Computed values

At the PBEsol+DMFT level, Ni3In2Sn3 in R-3m shows a theoretical band-gap energy of 0.00 eV. According to HISS, Mg2RhAl in P63/mmc has a theoretical band-gap energy of 0.00 eV. According to MACE-MPA-0 (machine-learned potential), MgTi$_3$ in Pm$\bar{3}$m has a volume per atom of 17.9 Å³/atom. At the DFT-r2SCAN level, Rb$_2$SiAsP in Ima2 (using the K$_2$SiAsP cell parameters) shows a theoretical lowest direct bandgap of 2.014 eV.